Computed values

* Si2Cl6 adsorbed on the fluorinated m-HfO2(-111) surface with a surface F density of 18.3 nm⁻², coverage 0.76 per nm², intact: RPBE-D3//r²SCAN+rVV10 (remark: not checked against measurements; the surface is metastable, as it has a lower form) adsorption energy, negative when adsorption is favourable -0.46 eV